{"formula": "Co2 Ge1 Si1(001) surface", "sg": "#4", "case": "4.6 Å thick film", "xc": "PET-OMat-S (machine-learned potential)", "surface formation energy [J m⁻²]": 1.7}
{"formula": "WGeSi", "sg": "Cmcm", "case": "(010) surface, 12.1 Å film", "xc": "PBE", "average DOS within approximately ±0.2 eV of the Fermi level [states/eV per atom]": 0.528}
{"formula": "zinc-blende cadmium(II) telluride(110) surface", "sg": "#216", "case": "16.1 Å thick film", "xc": "GLLB-SC", "calculated direct band gap [eV]": 2.101, "experiment": "bulk CdTe (F-43m): band gap = 1.45 eV (298 K)"}
{"formula": "Al2 Ga1 In1 N4", "sg": "#6", "case": "Mg_Ga center, 1-in-4 replacement", "xc": "PBE0", "calculated E_LUMO − E_HOMO [eV]": 0.000}
{"formula": "PdNiGe2", "sg": "P21/m", "case": "(010) surface, 7.1 Å film", "xc": "PW91", "WF [eV]": 4.5}
{"formula": "Cd2ZnS3", "sg": "Imm2", "case": "neutral Cd-on-Zn antisite, 30-atom cell, from the pure elements", "xc": "r2SCAN+D4", "remark": "doubtful: it includes the strain energy of another functional's geometry", "ΔE_f [eV]": 0.3}
{"formula": "ReSTe", "sg": "F-43m", "case": "(001) surface, 5.0 Å film", "xc": "PBEsol", "surface formation energy [J m⁻²]": 0.7}
{"formula": "Al1 N2 Ni6 Tl1", "sg": "#123", "case": "neutral V_Ni center (14-fold site), 40 atoms/cell", "xc": "PBEsol", "average DOS within approximately ±0.4 eV of the Fermi level [states/eV per atom]": 0.572}
{"formula": "Al5P2As3", "sg": "Imm2", "case": "neutral As vacancy (site 2 of 2), 30-atom cell", "xc": "PBE0", "remark": "doubtful", "calculated largest energy gap near the Fermi level [eV]": 1.154, "total spin magnetic moment of the cell [Bohr magnetons]": 1}
{"formula": "HgSO4 (mercury(II) sulfate)", "sg": "#31", "case": "(100) surface, 16.4 Å thick film", "xc": "PBEsol", "surface formation energy [J m⁻²]": 0.3}
{"formula": "Hf1 N2 Zr1", "sg": "#123", "case": "W_Zr center, -0.8% biaxial strain in the (001) plane, 1/8 doping", "xc": "MS2", "remark": "doubtful: it includes the strain energy of another functional's geometry", "energy of substitution [eV]": 3.9}
{"formula": "C2 Mo1 Si1", "sg": "#186", "case": "Nb_Mo center, dopant: Nb, 12.5%", "xc": "LDA", "average DOS within approximately ±0.4 eV of the Fermi level [states/eV per atom]": 0.428}